Computed values

trigonal Al2B6N5P3 in P3m1, trigonal | MS2 (remark: doubtful: it includes the strain energy of another functional's geometry) | heat of formation: -0.59 eV atom⁻¹
cubic Ba4Zr3PbO12 in Im-3m, cubic, +0.8% [111] uniaxial strain | r2SCANh | average volume per atom: 15.0 A^3/atom
hexagonal LaCO3F in P-62m, hexagonal, under +3.6% shear between [0001] and [11-20] | HSE06+BSE (remark: doubtful) | binding energy E_b of the lowest-energy direct exciton: 1.612 eV | excitation energy of the lowest-lying bright excitonic state: 5.550 eV | n at 589 nm including e–h interaction: 1.783
GaAl5P6 in P3m1 | r2SCAN (remark: without LO-TO splitting) | highest Γ-point phonon frequency: 487 cm⁻¹
monoclinic cadmium metastannate in C2/m, monoclinic | MVS | average electron effective mass: 0.23 m_0
chalcopyrite silver aluminum selenide | PBEsol | wavenumber of the lowest-lying optical phonon at the Brillouin zone centre (negative if imaginary): 24.98 cm⁻¹
orthorhombic NbTa2W3 in Cmm2, orthorhombic | PBEsol | electrical resistivity at 300 K: 11.0 micro-ohm cm
rhombohedral InAl4P3N2 in R3m, rhombohedral | HSE06 (remark: doubtful: it includes the strain energy of another functional's geometry) | heat of formation: -0.45 eV atom⁻¹
NbTa2Ru3 in Cmmm | PBEsol | average volume per atom: 15.6 A^3/atom
CoCu8 in I4/mmm | PET-OMat-S (machine-learned potential) | arithmetic mean of the Voigt and Reuss shear moduli: 52.86 GPa | modulus of elasticity (Hill average): 141.6 GPa | second-order elastic constant C11: 235.1 GPa | second-order elastic constant C12: 76.18 GPa | second-order elastic constant C13: 129.2 GPa | second-order elastic constant C33: 183.1 GPa
cubic NaLiAgSb in F-43m, cubic | PBEsol+D3(BJ) | heat of formation: -0.42 eV atom⁻¹
orthorhombic Cs4Cd2SnSi in Amm2, orthorhombic, at the lattice parameters of Cs4Zn2SnSi | PBEsol | wavenumber of the lowest-lying optical phonon at the Brillouin zone centre (negative if imaginary): 35.74 cm⁻¹
CaPtSn2Si in I4mm | LDA+U | computed E_gap: 0.00 eV
Ba2HfOS3 in Immm | r2SCAN+D3(BJ) | computed minimum direct energy gap: 2.016 eV
orthorhombic Zr4AuCu in Cmmm, orthorhombic | PBEsol | polycrystalline longitudinal sound velocity: 4.573 km/s | polycrystalline transverse sound velocity: 2.229 km/s | Debye temperature Θ_D from the average sound velocity: 276.0 K
rhombohedral AgIrS2 in R-3m, rhombohedral | r2SCAN | heat of formation: -0.28 eV atom⁻¹